First-principles data

LiO2Ti in Fd-3m, #227, bands: r2scan, kelvin: 600 by r2SCAN+DMFT on the frontier bands at 600 K, paramagnetic => paramagnet's gap by DMFT on the frontier bands 0.0 eV